Computed values

optB88-vdW gives trigonal Ga3B3N5As (space group P3m1) an electronic density of states near the Fermi level (within about 0.4 eV) of 0.106 states/eV per atom.